{"compound": "Li-Mg-Cd compound LiMgCd", "space_group": "Pnma, no. 62", "method": "DFT (r2SCAN)", "cell volume per atom [Å³ per atom]": 19.7}
{"compound": "CaICl", "space_group": "P213", "method": "DFT (r2SCAN)", "cell volume per atom [Å³ per atom]": 31.9}
{"compound": "Li-Sc-Zn compound LiSc3Zn8", "space_group": "Pmmm, no. 47", "system": "wavelength: 633, thickness: 10", "method": "r²SCAN+rVV10, for the best-conducting or the mean polarisation", "lowest plasmon energy for the most conductive or the average polarisation [eV]": 14.27}
{"compound": "NaLiO2", "space_group": "P63/mmc", "method": "DFT (r2SCAN)", "net magnetization [Bohr magnetons per atom]": 0.00}
{"compound": "calcium tin fluoride CaSnF6", "space_group": "Fm-3m, no. 225", "method": "r²SCAN+rVV10", "theoretical density [g/cm³]": 3.06, "E_compound − E_competing phases [meV per atom]": 6, "atomization energy per atom [eV per atom]": 4.71}
{"compound": "sodium platinum sulfide Na2PtS2", "space_group": "Immm, no. 71", "method": "r²SCAN+rVV10", "lowest zone-center optical phonon frequency [cm^-1]": 99, "maximum phonon frequency ω_max at Γ (with NAC) [cm^-1]": 361}
{"compound": "Ba2H2ICl", "space_group": "P4mm, no. 99", "method": "r²SCAN+rVV10", "theoretical density [g/cm³]": 4.58, "E_compound − E_competing phases [meV per atom]": 29, "atomization energy per atom [eV per atom]": 3.64}
{"compound": "vanadium(II) bromide (VBr2)", "space_group": "P-3m1, no. 164", "method": "r²SCAN+U+rVV10", "theoretical density [g/cm³]": 4.56, "E_compound − E_competing phases [meV per atom]": -220, "expt.": "density = 4.58 g/cm³ (298 K)"}
{"compound": "1T-zirconium ditelluride", "space_group": "P-3m1, no. 164", "method": "r²SCAN+rVV10", "⟨σ_abs⟩/V over the 700–1350 nm band for a small sphere in H₂O [μm² per μm³]": 4.3, "⟨σ_abs⟩/V over the 400–700 nm band for a small sphere in H₂O [μm² per μm³]": 17.5}
{"compound": "anti-K2NiF4-type Ca4Sb2O", "method": "r²SCAN, of the electrons alone, at long wavelengths", "linear birefringence": 0.104, "refractive index (RI)": 2.776}
{"compound": "silver aluminum oxide (AgAlO2)", "space_group": "Pna2_1, no. 33", "method": "hybrid DFT (HSE06)", "computed direct gap E_g^dir [eV]": 2.64}
{"compound": "SrCaTi2O6", "space_group": "Pmn21", "system": "no spin", "method": "r²SCAN+rVV10", "theoretical density [g/cm³]": 4.62, "atomization energy per atom [eV per atom]": 6.61}